First-principles data

## gas-phase reaction NiCl2(cod) → NiCl2 + cod, cod: 1,5-cyclooctadiene
CCSD(T)//PBE0-D3(BJ) results
remark: not checked against measurements; a ground state's spin is unsure; the program warned about an electronic state
enthalpy of bond dissociation at 298 K: 134.1 kJ mol⁻¹